Computed values

At the rev-vdW-DF2 level, TiF2 [Fm-3m] (remark: not checked against measurements; open d shells are described poorly without a U) shows a ΔH_f(298 K) from Ti(s) and F2(g, 1 bar), harmonic approximation of -2.834 eV atom⁻¹.
According to HISS, V_Ga decorated with H near the a-Al2O3/a-InGa3Zn2O8 interface (2.2 Å into the amorphous InGa3Zn2O8 from interface 1) (remark: one site in one model; a metastable level in HSE06; the defect moves or rebonds away from this site; includes a wider rearrangement of the stack; the same calculation in HSE06 missed its lab check) has a thermodynamic charge-state transition energy (0/-1) measured from the valence band top of amorphous InGa3Zn2O8 of 2.53 eV.
At the BEEF-vdW on rev-vdW-DF2 geometries level, an ordered monolayer of the carboxylic acid C11H5F17O2 (R-COOH → RCOO* + H*, R = 1H,1H,2H,2H-perfluorodecyl, H* on a surface anion) on bare Cu2O(111) (1.61 molecules per nm², 1 per cell) (remark: not checked against measurements; a non-stoichiometric surface may be more stable; protons moved, so the layer isn't quite the equation's product; includes a rearrangement of the surface; the reference surface relaxed to a lower form) shows a grafting energy per molecule from the vapour onto the ungrafted surface (favourable when negative) of -1.96 eV.
According to HSE06 hybrid DFT, substitutional N at the O site in amorphous HfO2 between two Pt(111) electrodes (0.9 Å from the electrode's outer plane at interface 1, at a site bonded to 2 Hf + 1 Pt, 9.9×10¹³ per cm²) (remark: one site in one model; the defect moves or rebonds away from this site; includes a wider rearrangement of the stack; its own relaxation would lower it; run without spin; not checked against measurements) has a defect formation energy for electrons exchanged with the electrode Fermi level, with respect to N2 and O2 molecules of 3.10 eV.
At the r2SCAN meta-GGA level, Si on a Ru site at the Σ7 (321)[-111] symmetric tilt grain boundary of CsCl-structured RuAl (substituting on the most open Ru site, one solute atom per 1.00 nm²) (remark: not checked against measurements) shows a segregation energy relative to a substitutional site in bulk RuAl (negative = favorable segregation) of -0.13 eV.
According to r2SCAN with HSE06 band edges, Ti on Ga's site in GaAl7N8 [Cm] (an ordered alloy) (remark: such peaks were too low in GaN; this method missed its lab check on levels) has a peak emission energy E_em for hole capture at charge 0 (if radiative) of 3.04 eV.
At the binary-encounter-Bethe (BEB) theory on Hartree-Fock orbitals with an ωB97M-V threshold level, gaseous MoCp(OH) (name: (cyclopentadienyl)(hydroxo)molybdenum) (remark: not checked against measurements; Hartree-Fock's electronic state may differ from DFT's) shows a Maxwellian EII rate coefficient at kT_e = 2 eV of 1.2e-15 m³/s, a Maxwellian EII rate coefficient at kT_e = 3 eV of 6.7e-15 m³/s, a Maxwellian EII rate coefficient at kT_e = 5 eV of 3.2e-14 m³/s and a Maxwellian EII rate coefficient at kT_e = 10 eV of 1.4e-13 m³/s.
At the PBE0-D3(BJ)//ωB97X-D3(BJ) level, the gas-phase reaction Al(CH3)3 + Si(O)(OSiH3)2 → Al(OSi(CH3)(OSiH3)2)(CH3)2 (second reactant: a molecular model of a silanone, which is an Si=O; surface modeled: silica) (remark: not checked against measurements; the new group bends back onto the metal, which a surface may not allow) shows a ΔH_rxn at 298 K of -373.8 kJ/mol.
According to CCSD(T) with measured sublimation enthalpies, the reaction Ru(EtCp)(dmpd)(g) + 14 NH3(g) → Ru(s) + 14 HCN(g) + 24 H2(g) (dmpd: 2,4-dimethylpentadienyl) has a ΔH(298 K) of reaction of 24.46 eV.
At the rev-vdW-DF2 level, the reaction Co(Cp)* + H* → Co* + CpH* on Al/Co-terminated CoAl(110) (remark: this method missed its lab check; the saddle is only one stage's, and another may be higher; the barrier may be too low, as DFT didn't follow the whole path; DFT didn't follow the whole path) shows an activation energy E_a (reference: reactants adsorbed separately) of 2.00 eV.
According to B3LYP-D4/C-PCM, TS2 of aqueous Si-N scission by OH⁻ (silicon nitride modeled as the cluster Si(OH)3-NHSiH3) (3 further explicit waters, etchant at 1 mol/L, associative path; at this point: H transfer) has a d(Si–N) for the bond to the leaving group of 1.929 Å and an unsigned wavenumber of the imaginary mode of 1078 cm-1.
At the r2SCAN-D4//PBE0-D3(BJ) level, the gas-phase reaction SnMe3(NHiPr) → SnMe3(NH2) + propene (remark: not checked against measurements) shows an enthalpy of reaction at 298 K of 66.1 kJ/mol.
At the rev-vdW-DF2 level, Ti(CH3C(CH3)O) adsorbed on Al-terminated γ-TiAl(110) (remark: this method missed its lab check) shows a formation energy w.r.t. Ti(s) + CH4(g) + H2O(g) + H2(g) of 1.11 eV.
At the r2SCAN meta-GGA level, nitrogen incorporated in place of oxygen in an amorphous oxide of In, Ga and Zn in the atomic ratio 3:1:2 (at an O site originally bonded to In at 2.03 Å, In at 2.05 Å, In at 2.08 Å) (remark: a learned potential made the glass; not checked against measurements, and a related check on crystals missed; one site in one model; in a larger cell the conduction band may take its electrons) shows a (-1/+1) transition level above the valence band of 0.40 eV.
According to scalar-relativistic r2SCAN, a neutral Ar atom interacting with a neutral Pb atom in vacuum (lowest electronic state found, classical scattering by the repulsive part of the potential, by centre-of-mass energy) (remark: not checked against measurements) has a momentum-transfer cross section at 100 eV of 4.93 Å², a momentum-transfer cross section at 300 eV of 2.95 Å², a momentum-transfer cross section at 1000 eV of 1.57 Å² and a momentum-transfer cross section at 3000 eV of 0.802 Å².
At the scalar-relativistic CCSD(T) level, a neutral Ne atom interacting with a neutral Sr atom in vacuum (lowest electronic state found, classical scattering by the repulsive part of the potential, by centre-of-mass energy) (remark: not checked against measurements) shows a momentum-transfer cross section at 100 eV of 3.16 Å², a momentum-transfer cross section at 300 eV of 1.79 Å², a momentum-transfer cross section at 1000 eV of 0.885 Å² and a momentum-transfer cross section at 3000 eV of 0.397 Å².